DFT results

When the Ga–B complex (GaAl–BAl) in wurtzite AlN [No. 186] (q = 0, point group Cs) is calculated with DFT (r2SCAN), the ⟨d(B–N)⟩ over 4 N neighbors of the defect B is 1.676 Å and the net spin magnetic moment is 0 μ_B.